First-principles data

## trigonal Ni2Al3 [P-3m1], Strukturbericht D513
RPBE results
lattice constant a: 4.072 Å
lattice constant c: 4.942 Å
experimental value: a = 4.03, c = 4.89 Å (D5_13)

## amorphous 1:1:2 indium-gallium-zinc oxide, Ga atom (with a share of the trapped electrons; neighbours O at 1.87, 1.93 and 1.93 Å; nearest metal Zn at 2.58 Å; 1.62 Å from the defect) at an O vacancy (charge 0; the missing O was bonded to 1 Ga and 2 Zn; nearest metals Zn at 1.6 Å, Ga at 1.6 Å, Zn at 2.1 Å, Zn at 3.3 Å and Ga at 3.3 Å)
LAK ΔSCF on r2SCAN geometries results
remark: not checked against measurements; a learned potential made the glass; includes a lasting rearrangement of the glass
core-level Ga 2p binding-energy shift (relative to its element's mean in the defect-free film): -0.52 eV

## Si3H8* dissociation to SiH3SiHSiH3* and H* on the Ni/Si-terminated NiSi(111) surface at a preadsorbed Cl coverage of 6.9 nm⁻², surface cell area 1.16 nm²
harmonic transition-state theory on r2SCAN+rVV10//rev-vdW-DF2 results
remark: the same calculation in rev-vdW-DF2 missed its lab check on clean surfaces' barriers; the layer rearranges into a higher form than its reference, and a lower one may exist; no saddle was found on the path
log10 of the backward rate constant in s⁻¹ (300 °C, per site at unit coverages): 3.7

## amorphous InGaZnO4 with a surface OH density of 6.9 nm⁻², band of the skeletal bend at C bonded to three C and N (mixed with the skeletal bend at SiH2 bonded to N and O; the 3rd highest in wavenumber of 3 such; one mode per cell) at the reacting site before the step O-H* + O-SiH2(NHtBu)* → (O)2SiH2* + tBuNH2 (earlier: SiH2(NHtBu)2 binds at O-H and loses NHtBu as tBuNH2), cell area 1.2 nm²
DFT-PBEsol results
remark: such values missed their lab check in r2SCAN+rVV10; one small patch, and a learned potential made the glass
harmonic wavenumber: 318 cm-1

## Si(100)-(2×1):Cl with Cl–Si–Si–Cl dimers, reacted SF4 (split into F2S (with no bond to the surface) and 2 × F (on Si)), areal coverage of 0.85 per square nanometer
r2SCAN on r2SCAN+rVV10 geometries results
remark: other products may be lower
shift of the vacuum level by the adsorbate (relative to the adsorbate-free surface): 0.18 eV

## amorphous In2O3 (a-In2O3), In atom (bonded to 6 O; 2.89 Å from the defect) at interstitial H (charge -1; as a hydroxyl; nearest metals In at 2.6 Å, In at 2.7 Å, In at 2.7 Å, In at 2.9 Å and In at 2.9 Å)
DFT-r2SCAN results
remark: such values missed their lab check, which had only other elements; a learned potential made the glass; metals trap two of the electrons, and in HSE06 such forms are almost never as stable as charge +1; includes a lasting rearrangement of the glass
quadrupole coupling C_Q of ¹¹⁵In: -251 MHz
field-gradient asymmetry η: 0.62

## gas-phase dissociative electron attachment e⁻ + SeCl(NEt2) → SeCl + NEt2⁻
B2GP-PLYP-D3(BJ)//ωB97X-D3(BJ) results
remark: not checked against measurements
thermochemical threshold energy at 0 K: 1.69 eV

## interstitial O near the Si(111)/SiO2 interface, d = 0.6 Å into Si from interface 1, 2-fold Si coordination for q = 0, 2-fold for q = -2
HISS results
remark: one site in one model; shallow levels aren't counted
stable charge across the gap of Si: 0.00 e

## amorphous InZnO_x (In/Zn = 1/3), Zn atom (bonded to 4 O; 3.33 Å from the defect) at an O vacancy (charge +2; the missing O was bonded to 4 Zn; nearest metals Zn at 1.9 Å, Zn at 2.1 Å, Zn at 2.4 Å, Zn at 2.9 Å and Zn at 2.9 Å)
HSE06 on r2SCAN geometries results
remark: such values missed their lab check; a learned potential made the glass
quadrupole coupling C_Q of ⁶⁷Zn: -6.7 MHz

## triclinic Ge4SeS3 [P-1], substitutional carbon on the germanium site (C_{Ge}), ordered alloy, Wyckoff 2i, site coordination 2 S + 1 Se, d_avg = 2.47 Å
G₀W₀@r2SCAN + r2SCAN+rVV10 relaxation energies results
remark: not converged with the cell's size; not checked against measurements
transition level above valence band (-1/-2): 1.45 eV

## ferroelectric orthorhombic hafnium dioxide, defect pair of substitutional nitrogen on the oxygen site and substitutional zirconium on the hafnium site (N_{O}–Zr_{Hf}), defect charge +3, O site with CN = 3, C1 point symmetry
HSE06 at r2SCAN's lattice results
mean distance from N to 2 O neighbours (for the defect's N): 1.427 Å

## amorphous In-Ga-Zn oxide (In:Ga:Zn = 1:3:6), In atom (with a share of the trapped electrons; neighbours O at 2.18, 2.19, 2.22 and 2.41 Å; nearest metal Zn at 2.59 Å; 2.67 Å from the defect) at interstitial H (charge -1; as a hydroxyl; nearest metals Zn at 2.4 Å, Zn at 2.4 Å, Ga at 2.6 Å, In at 2.7 Å and Ga at 3.0 Å)
LAK on r2SCAN geometries results
remark: such values missed their lab check, which had only other elements; a learned potential made the glass; metals trap two of the electrons, and in HSE06 such forms are almost never as stable as charge +1; includes a lasting rearrangement of the glass
quadrupole coupling C_Q of ¹¹⁵In: -381 MHz
field-gradient asymmetry η: 0.28

## tetragonal niobium trialuminide [I4/mmm], D0₂₂-type, [110] shear on (001), only the resolved shear stress nonzero
RPBE results
remark: not checked against measurements; in r2SCAN an instability sets in before the peak
engineering shear strain at the peak stress: 24.5 %

## RhAl [Pm-3m], W migration by the vacancy mechanism, on Al's site, paired with a vacancy of Al
RPBE on r2SCAN geometries results
remark: not checked against measurements
solute-vacancy binding energy (positive if they attract): 0.23 eV

## isolated Co_ad on Cu(111) with a 1/4 ML I adlayer
r2SCAN+rVV10 results
remark: the added element's arrangement is assumed
distance to the nearest Cu atom (at its lowest site): 2.41 Å
height above the clean surface's outermost atom (at its lowest site): -0.28 Å
Bader charge (at its lowest site): 0.47 e
magnitude of its Hirshfeld spin moment (at its lowest site): 1.92 μB

## amorphous SiO_x network with stoichiometry x = 1.75 (represented by Si40O70), one N2 molecule, at one cell's bottleneck, in a ring of 8 Si and 8 O atoms, centred 2.34 Å from the nearest atom of the undisturbed glass, closest contact N to O 2.64 Å, at the transition state
r2SCAN+rVV10 results
remark: the glass is a bond-switching model
Bader charge of the molecule: -0.01 e
bond length in the molecule: 1.111 Å
largest displacement of an atom of the glass: 0.33 Å
strain energy of the glass: 0.17 eV